Calculated properties

Q: What does r2SCAN give for monoclinic SrTi2O5 (space group C2, No. 5) (calculated at 300 K)?
A: The lattice thermal conductivity (a) is 1.5 W/(m K), the lattice thermal conductivity (b) is 2.5 W/(m K) and the lattice thermal conductivity (c) is 1.7 W/(m K).

Task: estimate the r2SCAN result for MgZnPtO4 (space group Imma) (at 300 K).
Answer: frequency below which heat is carried (50%) 67 cm-1 and frequency below which heat is carried (90%) 163 cm-1

Task: estimate the r2SCAN result for Cu6ZrWS8 (space group F-43m).
Answer: strongest Raman line 439 cm-1, strongest Raman line percent of area 28, strongest Raman line efficiency 1400 ×10⁻⁹ per cm per sr, total Raman efficiency 4900 ×10⁻⁹ per cm per sr and mean electronic permittivity 6.14

Q: What does r2SCAN give for tetragonal Mg2Rh (space group I4/mmm, No. 139)?
A: The mean on site force constant (Mg) is 93 N/m and the mean on site force constant (Rh) is 127 N/m.

Experimentally, Si (Fd-3m) has an electronic permittivity of 12.1.
Task: estimate the r2SCAN result for Si.
Answer: strongest Raman line 519 cm-1, strongest Raman line percent of area 100, strongest Raman line efficiency 5000 ×10⁻⁹ per cm per sr, total Raman efficiency 5000 ×10⁻⁹ per cm per sr and mean electronic permittivity 11.71

Q: What does r2SCAN with spin–orbit coupling give for orthorhombic TaNiTe5 (space group Cmcm, No. 63) (remark: The undoped crystal's own electrons and holes change the coefficient by 10 μV/K or more up to 10²¹ per cm³ at 300 K, up to 10²¹ at 600 K and up to 10²¹ at 900 K, and the second set's often at heavier doping and lower temperature too. Those values, of which some even have their sign reversed, hang on the overlap, and on giving electrons and holes the same relaxation time. r2SCAN can close a real gap. HSE06 gives these bands no gap)?
A: The undoped conductivity over relaxation time (c, 300 K) is 120 ×10¹⁸ per Ω m s, the undoped conductivity over relaxation time (c, 600 K) is 120 ×10¹⁸ per Ω m s and the undoped conductivity over relaxation time (c, 900 K) is 120 ×10¹⁸ per Ω m s.

Q: What does r2SCAN+U give for monoclinic CrSnF4 (space group C2/c, No. 15) (calculated at 300 K)?
A: The lattice thermal conductivity is 2.0 W/(m K), the isotopically pure lattice thermal conductivity is 2.0 W/(m K), the lattice thermal conductivity in 100 nm grains is 1.8 W/(m K), the lattice thermal diffusivity is 0.81 mm²/s, the isochoric heat capacity is 2.52 MJ/(m³ K) and the heat capacity weighted anharmonic linewidth percent of frequency is 5.1.

Task: estimate the r2SCAN result for SrYCuSe2S (space group Cmcm) (at 300 K).
Answer: cubic forces at classical thermal displacements percent of harmonic 20, four phonon percent of heat carrying phonons scattering 13 and tunnelling percent of conductivity 7

Q: What does HSE06 with spin–orbit coupling give for tetragonal AgCd2AlTe4 (space group I-42m, No. 121)?
A: The undoped Seebeck coefficient with scattering by density of states (900 K) is -896 μV/K.

Task: estimate the r2SCAN result for tetragonal Lu2Ge2O7 (calculated at 300 K).
Answer: median free path (heat carriers) 52 nm, median speed (heat carriers) 2.6 km/s and median lifetime (heat carriers) 16 ps

Q: What does r2SCAN+rVV10 give for monoclinic BiBr3 (space group C2/m, No. 12)?
A: The calculated least direct gap with spin-orbit coupling is 2.13 eV.

Task: estimate the HSE06 result for triclinic Sr3Al4O9 (space group P-1, No. 2).
Answer: electronic permittivity 2.72, refractive index 1.65, birefringence 0.006, reflectance below the gap 0.060 and electronic polarisability 20.0 Å³ per formula unit